Computed values

[r²SCAN+U+rVV10] NH4CoPO4·H2O in Pnma: average Bader volume of N = 16.4 Å^3, average Bader volume of H = 2.2 Å^3, average Bader volume of Co = 9.3 Å^3, average Bader volume of P = 2.8 Å^3, average Bader volume of O = 14.8 Å^3